Calculated properties

| crystal | method | remark | log10 of the forward rate constant in s⁻¹ at 200 °C | log10 of the forward rate constant in s⁻¹ at 300 °C | log10 of the forward rate constant in s⁻¹ at 400 °C |
|---|---|---|---|---|---|
| *SiClI → *SiCl + *I on t-MoSi2(112) (tetragonal phase, Si-terminated) | harmonic transition-state theory on rev-vdW-DF2 | this method missed its lab check on barriers | 11.7 | 11.8 | 11.9 |